We ran DFT-r2SCAN on WNiRhPt3 (space group Cmcm) and found that its mean W Bader volume is 12.9 Å^3, its mean Ni Bader volume is 10.4 Å^3, its mean Rh Bader volume is 14.3 Å^3 and its mean Pt Bader volume is 16.2 Å^3.
We ran DFT-r2SCAN on Cm4Se7S (space group P1) and found that its mean Bader volume per curium atom is 19.5 Å^3, its mean Se Bader volume is 26.1 Å^3 and its mean S Bader volume is 26.9 Å^3.
We ran r2SCAN+U on MgMnF5 (space group P-1) and found that its mean Mg Bader volume is 4.7 Å^3, its mean Mn Bader volume is 7.7 Å^3 and its mean F Bader volume is 14.9 Å^3.
When BaRhIn3 (space group Cmmm) is calculated with DFT-r2SCAN, the mean Ba Bader volume is 28.5 Å^3, the mean Rh Bader volume is 22.7 Å^3 and the mean In Bader volume is 26.3 Å^3.
When Cs2NiBr5 (space group I4mm) is calculated with r2SCAN+U+rVV10, the mean Cs Bader volume is 37.1 Å^3, the mean Ni Bader volume is 12.1 Å^3 and the mean Br Bader volume is 36.6 Å^3.
When Ba2PdAu3Sb4 (space group P-4m2) is calculated with r2SCAN+rVV10, the mean Ba Bader volume is 26.6 Å^3, the mean Pd Bader volume is 22.4 Å^3, the mean Au Bader volume is 26.0 Å^3 and the mean Sb Bader volume is 26.1 Å^3.
We ran DFT-r2SCAN on LiH2PO4 (space group Pna2_1) and found that its mean Li Bader volume is 3.1 Å^3, its mean H Bader volume is 1.4 Å^3, its mean P Bader volume is 2.9 Å^3 and its mean O Bader volume is 17.9 Å^3.
When Cr3P (space group I-4) is calculated with DFT-r2SCAN, the mean Cr Bader volume is 11.6 Å^3 and the mean P Bader volume is 16.7 Å^3.
When SrCoNbO5 (space group C2/c) is calculated with r2SCAN+U, the mean Sr Bader volume is 16.9 Å^3, the mean Co Bader volume is 9.9 Å^3, the mean Nb Bader volume is 8.8 Å^3 and the mean O Bader volume is 14.6 Å^3.
We ran DFT-r2SCAN on La2AuGa7 (space group P-4m2) and found that its mean La Bader volume is 23.1 Å^3, its mean Au Bader volume is 24.7 Å^3 and its mean Ga Bader volume is 18.9 Å^3.
When Y2MnGa10 (space group I4/mmm) is calculated with DFT-r2SCAN, the mean Y Bader volume is 17.3 Å^3, the mean Mn Bader volume is 13.6 Å^3 and the mean Ga Bader volume is 19.4 Å^3.
We ran DFT-r2SCAN on Sc2TiGa9 (space group P4/mmm) and found that its mean Sc Bader volume is 11.1 Å^3, its mean Ti Bader volume is 11.4 Å^3 and its mean Ga Bader volume is 18.1 Å^3.
We ran DFT-r2SCAN on SrIrTeO6 (space group P312) and found that its mean Sr Bader volume is 17.8 Å^3, its mean Ir Bader volume is 12.6 Å^3, its mean Te Bader volume is 9.1 Å^3 and its mean O Bader volume is 14.8 Å^3.
When NaCdScF6 (space group P4_2nm) is calculated with DFT-r2SCAN, the mean Na Bader volume is 8.1 Å^3, the mean Cd Bader volume is 14.6 Å^3, the mean Sc Bader volume is 8.2 Å^3 and the mean F Bader volume is 16.1 Å^3.
We ran r2SCAN+rVV10 on K3La2PuS6 (space group C2/m) and found that its mean K Bader volume is 21.3 Å^3, its mean La Bader volume is 21.4 Å^3, its mean Pu Bader volume is 21.0 Å^3 and its mean S Bader volume is 34.8 Å^3.
We ran r2SCAN+rVV10 on Cs2KZrCl6 (space group Fm-3m) and found that its mean Cs Bader volume is 41.3 Å^3, its mean K Bader volume is 18.6 Å^3, its mean Zr Bader volume is 13.7 Å^3 and its mean Cl Bader volume is 34.7 Å^3.